First-principles data

[vdW-DF-cx] AgCNO [R3m], keeping the NaNCO lattice: electron effective mass = 0.65 m_e
[r2SCAN] TiV2W [Immm], -1% biaxial strain in the (100) plane: lattice parameter a = 3.127 Å, unit-cell parameter b = 4.382 Å, c = 8.546 Å, ρ = 9.461 g/cm^3, nearest-neighbor distance averaged over all atoms = 2.599 Å, shortest bond length from Ti to its first coordination sphere = 2.692 Å
[PBEsol] Al4MnRh2 [P4/mmm], keeping the MnRh2Cd4 lattice: density of states N(E) averaged over approximately E_F ± 0.4 eV = 0.544 states/eV per atom, modulus of rigidity (Hill average) = 33.37 GPa, Young's modulus (Voigt–Reuss–Hill average) = 79.98 GPa, elastic tensor component C11 = 103.8 GPa, elastic tensor component C12 = -3.98 GPa, elastic tensor component C13 = 32.55 GPa
[optB86b-vdW] SiTi3 [Fm-3m]: Debye characteristic temperature from elastic data = 379.1 K
[rVV10] C12H6Se6 [C2/c], at 6 GPa: computed E_g = 0.32 eV
[r2SCAN] Ti4O5 [I4/m], +1% uniaxial strain along [001]: density of states N(E) averaged over approximately E_F ± 0.2 eV = 0.413 states/eV per atom, energy difference ΔE with respect to the unstrained lattice = 1.348 meV/atom, applied uniaxial stress (σ > 0 for tension) = 4.353 GPa
[PBEsol+D3(BJ)] CdS2Se3Zn4 [Imm2]: hole conductivity effective mass (directional harmonic mean) = 0.306 m_e
[r2SCAN] Au2Cd2ScY [P4/mmm], biaxially strained by +3% in the (110) plane: density of states N(E) averaged over approximately E_F ± 0.2 eV = 0.473 states/eV per atom, energy difference ΔE with respect to the unstrained lattice = 17.98 meV/atom, direction-averaged in-plane stress σ_ip (positive for tension) = 4.428 GPa